Calculations on the Co + Ni system (two neutral atoms in free space) (lowest state found, positive when the dipole vector (− to +) points toward Ni) with scalar-relativistic r²SCAN yield an electric dipole moment at an internuclear distance of 0.6 Å of -0.17 D, an electric dipole moment at an internuclear distance of 0.7 Å of -0.25 D, an electric dipole moment at an internuclear distance of 0.8 Å of -0.37 D, an electric dipole moment at an internuclear distance of 0.9 Å of -0.84 D, an electric dipole moment at an internuclear distance of 1 Å of -0.57 D and an electric dipole moment at an internuclear distance of 1.1 Å of -0.09 D.
Calculations on Ti_Ga near the a-Al2O3/a-InGa3Zn2O8 interface (2.2 Å into the a-InGa3Zn2O8 from interface 1) with r²SCAN (remark: one site in one model; shallow levels aren't counted) yield a stable charge state across the a-InGa3Zn2O8 band gap of 1 e.
With PBE0-D3(BJ)//ωB97X-D3(BJ), we obtain for gaseous Ru(allyl)I(CO)2 (name: (allyl)dicarbonyliodoruthenium) (remark: not checked against measurements) an IP_vert of 7.91 eV, an adiabatic ionisation potential (AIP) of 7.82 eV and an electron affinity (adiabatic) of 2.06 eV.
With PBEsol ΔSCF on r²SCAN+rVV10 geometries, we obtain for a C atom (bonded to 3 H and Ga; C-Ga 1.95 Å) of intact adsorbed GaMe3 on bare amorphous InGaZnO4 (coverage 0.86 per nm²) (remark: not checked against measurements; one small patch, and a learned potential made the glass; at best metastable, as a reacted form is lower) a ΔEB(C 1s) relative to gas-phase TMGa (C bound to 3 H and Ga) of -0.52 eV.